Computed values

hexagonal tantalum disilicide, (0001) facet, 11.0 Å thin film by PET-OMAD-S (machine-learned potential) => γ_surf 2.26 J m-2